Computed values

HSE06 (partly with r2SCAN force constants) + T-matrix and Boltzmann transport gives the Li_i defect in wurtzite GaN (charge +1, no free-carrier scattering, 1e20 defects/cm³) (remark: the same calculation in r2SCAN missed its lab check on dopants that give free carriers; the defect's scattering is probably a little low) a defect contribution to the mean phonon scattering rate at 1 THz of 0.019 ns⁻¹, a defect contribution to the mean phonon scattering rate at 1.5 THz of 0.10 ns⁻¹, a defect contribution to the mean phonon scattering rate at 2 THz of 0.35 ns⁻¹, a defect contribution to the mean phonon scattering rate at 3 THz of 2.2 ns⁻¹, a defect contribution to the mean phonon scattering rate at 4 THz of 14 ns⁻¹ and a defect contribution to the mean phonon scattering rate at 6 THz of 60 ns⁻¹.
r2SCAN + T-matrix and Boltzmann transport predicts that the Pt_C defect in diamond (C) (charge +1, 1 unpaired electron, no free-carrier scattering, 1e20 defects/cm³) (remark: this method missed its lab check on dopants that give free carriers; leaves out scattering by the defect's spin or reorientation; rough, as its electronic state depends on the k-points; the force constants are rough) has a defect contribution to the mean phonon scattering rate at 4 THz of 1500 ns⁻¹, a defect contribution to the mean phonon scattering rate at 6 THz of 76 ns⁻¹, a defect contribution to the mean phonon scattering rate at 8 THz of 58 ns⁻¹, a defect contribution to the mean phonon scattering rate at 12 THz of 130 ns⁻¹, a defect contribution to the mean phonon scattering rate at 16 THz of 160 ns⁻¹ and a defect contribution to the mean phonon scattering rate at 24 THz of 120 ns⁻¹.